Computed values

## diamond cubic Si (Fd-3m), Au on Si's site next to interstitial Na, charge -1, spin 1/2, about C1 symmetry
HSE06 hybrid DFT results
net spin on all the Au atoms: 0.19 electrons
net spin on all the Na atoms: 0.01 electrons
net spin on all the Si atoms: 0.80 electrons